Calculations on an O atom (bonded to 1 In, 1 Ga and 2 Zn; 3.14 Å from the defect) at an O vacancy (charge 0; the missing O was bonded to 3 In and 1 Zn; nearest metals In at 2.0 Å, Zn at 2.4 Å, In at 2.5 Å, In at 2.5 Å and In at 3.0 Å) in amorphous phase of In-Ga-Zn-O with 1:3:6 cation stoichiometry with r2SCAN meta-GGA (remark: not checked against measurements; a learned potential made the glass; it may ionize in a larger cell; with the core hole its sign may differ) yield an O 1s binding energy shift without final-state effects, relative to the O average in the defect-free film of 0.17 eV and an initial-state ΔBE(O 1s) vs. the same atom without the defect of 0.13 eV. Calculations on an F atom (bonded to 2 In of the surface) of reacted SiF4 (split into F3Si (on O) and F (on In)) on adsorbate-free In<sub>2</sub>O<sub>3</sub>(111) in the bixbyite structure (coverage = 0.56/nm2) with r2SCAN on r2SCAN+rVV10 geometries (remark: other products may be lower) yield a ground-state Bader charge of F of -0.79 e, a final-state partial charge on F from Bader analysis, including the charge of the core hole of -0.03 e and a number of electrons gained by the adsorbate on core-hole formation from Bader analysis, which overestimates the charge transfer of 0.23. Calculations on a nearest-neighbor Ga<sub>Hf</sub>–V<sub>O</sub> pair in ordered Hf<sub>0.5</sub>Zr<sub>0.5</sub>O<sub>2</sub> in Pc, No. 7 (polar orthorhombic phase, Hf and Zr in alternate (001) planes, charge +2, spin 1/2, on the O site with 2 Hf and 1 Zr at a mean 2.11 Å, about C1 symmetry, nucleus: Ga with 5 O at 1.88 to 2.12 Å, part of the defect, 2.01 Å from the atom with the most spin) with PBEsol on HSE06 geometries (remark: the isotropic part lacks core polarization) yield a gallium-69 contact hyperfine constant of -65.7 MHz and a ⁶⁹Ga anisotropic hyperfine parameter b (A∥ = a + 2b) of -0.91 MHz. Calculations on a nearest-neighbor C<sub>O</sub>–La<sub>Hf</sub> pair in monoclinic HfO<sub>2</sub> in P2<sub>1</sub>/c, No. 14 (most favourable atomic arrangement for each defect charge) with HSE06 hybrid DFT (remark: the supercell may bias an open shell's anisotropy; not checked against measurements) yield a lowest principal value of the defect elastic dipole, q = -2, Fermi energy at the valence-band maximum (expansion positive) of 21.0 eV, a middle eigenvalue of the elastic dipole tensor, charge state -2, E<sub>F</sub> at the valence band maximum (positive for lattice expansion) of 27.4 eV and a most positive principal value of the elastic dipole tensor for charge state -2, Fermi level pinned at the VBM (positive for an expansive defect) of 35.0 eV. With HSE06 on r2SCAN+rVV10 geometries, we obtain for polar orthorhombic (Pca21) Hf0.5Zr0.5O2 with Gd on 12.5% of the cation sites and compensating vacancies on 3.12% of the O sites ((001) film at +2% biaxial strain, one quasi-random Hf14Zr14Gd4O62 cell) (remark: not checked against measurements; 4f levels left out) a calculated band gap (counting any defect levels) of 5.22 eV. Calculations on Al substituting for Ru at the coincidence interface of RuAl(110) with Ta-terminated WC-type TaN(0001) (one antisite atom per 1.51 nm², matched at 6:10 surface cells, rotated by 24.7°, TaN strained by 1.6% and -0.5%) with r2SCAN meta-GGA (remark: not checked against measurements; an idealized interface, with no sites tried inside the TaN) yield a minimum segregation energy over all sites, relative to a substitutional site in bulk RuAl (negative if bound) of 0.22 eV. With HSE06 ΔSCF on r2SCAN+rVV10 geometries, we obtain for an F atom (bonded to C, and to Al of the surface; F-C 1.50 Å, F-surface Al 1.95 Å) of intact adsorbed hexafluoroacetylacetone (enol) on clean AlN(10-10) slab (coverage = 1.08/nm2) (remark: not checked against measurements; at best metastable, as a reacted form is lower) a F 1s XPS chemical shift from F in the 1.32 Å F–C bond of gas-phase hexafluoroacetylacetone (Hhfac) of -1.71 eV. Calculations on a nearest-neighbor Nb<sub>Sn</sub>–Zn<sub>Sn</sub> pair in rutile SnO<sub>2</sub> in P4<sub>2</sub>/mnm, No. 136 (charge 0, spin 1/2, about Cs symmetry, nucleus: O with 2 Sn at 2.14 to 2.17 Å and 1 Zn at 2.27 Å, with the most spin) with HSE06 hybrid DFT yield an oxygen-17 hyperfine interaction tensor eigenvalue closest to zero of 81.2 MHz, a ¹⁷O HFC principal value A<sub>ii</sub> (second largest in magnitude) of 83.3 MHz, a largest-magnitude principal value of the ¹⁷O hyperfine tensor of -318 MHz and a core-polarization contribution to the ¹⁷O isotropic hyperfine coupling constant of 115 MHz. With HSE06 hybrid DFT, we obtain for Hg on Ti's site in rutile TiO2 in P42/mnm (charge -1, spin 1/2, about Ci symmetry, nucleus: Ti with 6 O at 1.83 to 2.00 Å, 3.0 Å from the atom with the most spin, mean of 2 alike) (remark: this charge is never the stable one) a N<sub>d</sub>↑ − N<sub>d</sub>↓ in the atom's PAW sphere of -0.011 electrons. Calculations on the band of the Hf-O stretch of O bonded to Hf and Mg (one mode per cell) at the reacting site after the step Mg-O-H* + Hf(NMe2)4 → Mg-O-Hf(NMe2)3* + HNMe2 (earlier: MgCp2 binds at O-H and loses Cp as CpH, then H2O replaces the grafted group's Cp with OH, releasing CpH) on hydroxylated α-cristobalite SiO<sub>2</sub>(101) (single silanols, 4.9 OH/nm²) (computational cell 1.6 nm² in area) with r2SCAN+rVV10 (remark: the product may have lower forms) yield an average length of the stretching bonds of 1.893 Å and a Cartesian spring constant between the bonded atoms along the internuclear axis of 27.2 eV/Å². Calculations on antipolar Pbca ZrO<sub>2</sub> co-doped with 3.12% Y on the cation sublattice and 1.56% H on the anion sublattice (unstressed, disorder represented by a single Zr<sub>31</sub>YO<sub>63</sub>H quasirandom cell) with DFT (PBEsol) (remark: not checked against measurements) yield a relative energy with respect to the ferroelectric Pca2_1 phase of -9.1 meV per formula unit. Calculations on interstitial H (charge 0; as H on metal; nearest metals Zn at 1.7 Å, Zn at 2.2 Å, Zn at 2.6 Å, In at 2.6 Å and Zn at 2.6 Å) in amorphous In-Zn mixed oxide with a molar In-to-Zn ratio of 1:5 with HSE06 hybrid DFT (remark: not checked against measurements; a learned potential made the glass) yield an E(q) − ½[E(q−1) + E(q+1)], positive when this form is never stable, hydride only at -1 of 2.44 eV. With RPBE//r2SCAN+rVV10, we obtain for the reaction RuCp2 → C10H9Ru* + H* (dissociative adsorption) on bare Ir(111) surface (slab model with a 1.02 nm² lateral cell) (remark: r2SCAN+rVV10 missed its lab check on barriers; a barrierless path may exist; the saddle may be that of another motion) a forward reaction barrier from the adsorbed state of 0.07 eV, an E<sub>TS</sub> − E(separated reactants) of 0.51 eV, a reverse barrier of 0.04 eV and an overall energy barrier (largest rise from any state to a later one) of 0.51 eV. Calculations on the reaction Ru(acac)2(CO)2* → Ru(acac)2(CO)* + CO* on Ru(10-15) precovered with 5.9 NH per nm² (1.69 nm² cell, acac: acetylacetonate) with harmonic transition-state theory on RPBE//rev-vdW-DF2 (remark: the layer rearranges into a higher form than its reference, and a lower one may exist; the search may have missed a lower arrangement of the layer; the barrier may be far too high, as the top wasn't joined to the reactant; no saddle, as the path falls straight to the products; may be too fast, as any rise to the separated fragments isn't counted) yield a log₁₀ of the reaction probability per gas-surface collision at 300 °C, without blocking by the layer of -21.3. With r2SCAN meta-GGA, we obtain for Ar<sub>i</sub> migration in TiSi<sub>2</sub> in Cmcm, No. 63 (via kick-out of Si by Ar, at the rate-limiting saddle point for 3D diffusion, Ar coordinated by 3 Ti and 4 Si, host Si off-lattice) (remark: rough, from a coarse k-mesh) a trace of the relaxation volume tensor of 32.5 Å³. With RPBE ΔSCF on r2SCAN+rVV10 geometries, we obtain for a surface Cu atom (bonded to 9 Cu, and to Hf of the adsorbate; 0.1 Å above the adsorbate-free surface's top heavy atom) beside intact adsorbed Hf(NEtMe)4 on bare Cu(111) (coverage 0.67 per nm²) (remark: its lab check passed, but had no case like this) a Cu 2p3/2 binding energy (referenced to the Fermi level, calibrated to one measured line) of 932.63 eV and a Cu 2p3/2 core-level shift with respect to the substrate line of -0.18 eV.